MgAg (space group R-3m, No. 166)
functional: DFT-PBE
remark: doubtful: it includes the strain energy of another functional's geometry
formation energy from the elements: -0.1 eV per atom
experiment: MgAg (B2, Pm-3m): formation enthalpy = -37.6 kJ/mol

KLaHf2O6 (space group I-42m, No. 121)
functional: SevenNet-0 (machine-learned potential)
formation energy from the elements: -3.3 eV per atom

Na4BiSb3Se8 (space group R-3m, No. 166)
functional: MACE-MPA-0 (machine-learned potential)
formation energy from the elements: -0.7 eV per atom

HfTaC2 (space group Cm)
functional: r²SCAN+rVV10
remark: doubtful: it includes the strain energy of another functional's geometry
formation energy from the elements: -1.0 eV per atom